First-principles data

Zr₅Hf₂B₄N₄(0001) slab in P6₃/mmc by r2SCAN meta-GGA → γ_surf 2.4 J m-2
YFeB2 in Pnma, (201) surface by r2SCAN meta-GGA → γ_surf 1.9 J m-2